formula	symmetry	system	method	remark	result
Zn2Ge2AsP2Sb	P1	-	PET-MAD-S 1.6 (machine-learned potential)	-	lowest optical phonon at the zone centre (negative if imaginary) 77.11 cm⁻¹
KUF6	R-3, rhombohedral	-	r²SCAN	doubtful	lowest optical phonon at the zone centre (negative if imaginary) 88.91 cm⁻¹
Ni8Al	I4/mmm	-	EAM (force field)	-	lowest optical phonon at the zone centre (negative if imaginary) 153.9 cm⁻¹
Pb2TeSe6	P-31m, trigonal	-	rev-vdW-DF2	-	lowest optical phonon at the zone centre (negative if imaginary) -63.21 cm⁻¹
Hf3Se2Te4	P-3m1, trigonal	-	rVV10	-	lowest optical phonon at the zone centre (negative if imaginary) 17.99 cm⁻¹
Y2CuZn4Ga3	P-4m2, tetragonal	-	HSE06	-	lowest optical phonon at the zone centre (negative if imaginary) 57.89 cm⁻¹
Al3Ga2N5	I-4m2	-	SevenNet-l3i5 (machine-learned potential)	-	lowest optical phonon at the zone centre (negative if imaginary) 149.9 cm⁻¹
HfVS2Se2	P-3m1, trigonal	-	rVV10	-	lowest optical phonon at the zone centre (negative if imaginary) 26.05 cm⁻¹
VMnGa	I4mm, tetragonal	-	PBEsol	-	lowest optical phonon at the zone centre (negative if imaginary) 186.4 cm⁻¹
K2NbVS4	P-6m2, hexagonal	-	PBEsol	-	lowest optical phonon at the zone centre (negative if imaginary) 56.43 cm⁻¹
TlAuCdS2	P2/c	-	r²SCAN	-	lowest optical phonon at the zone centre (negative if imaginary) 26.78 cm⁻¹
Ta3Ru3AgAl	Pmm2, orthorhombic	-	PBEsol	-	lowest optical phonon at the zone centre (negative if imaginary) 88.58 cm⁻¹
GaBAl3O8	Cm, monoclinic	-	MACE-MPA-0 (machine-learned potential)	-	lowest optical phonon at the zone centre (negative if imaginary) 141.7 cm⁻¹
InAl2Sb3	Imm2, orthorhombic	+0.75% shear, axes [010] and [100]	LDA	-	lowest optical phonon at the zone centre (negative if imaginary) 49.98 cm⁻¹
NiSeTe	P213	-	PBEsol	-	lowest optical phonon at the zone centre (negative if imaginary) 83.52 cm⁻¹; reflectance at 589 nm 65.02 %; refractive index at 589 nm 2.794; extinction coefficient at 589 nm 4.190; refractive index at 193 nm 1.685; extinction coefficient at 193 nm 1.689
Cs2SO3	P-3m1, trigonal	-	PET-OMAD-S (machine-learned potential)	-	lowest optical phonon at the zone centre (negative if imaginary) 28.68 cm⁻¹